Computed values

According to r²SCAN+rVV10, a surface Mo atom (bonded to O and 10 Mo, and to S of the adsorbate; 1.1 Å below the adsorbate-free surface's top heavy atom) beside intact adsorbed H2S on Mo(110), with half a layer of O in threefold hollows (2×1) (coverage 0.89 per nm²) (remark: at best metastable, as a reacted form is lower) has a bond length d(Mo-O) of 2.11 Å, a smallest bond length d(Mo–Mo) of 2.60 Å, a largest bond length d(Mo–Mo) of 3.23 Å and a substrate–adsorbate bond distance d(Mo–S) of 2.63 Å.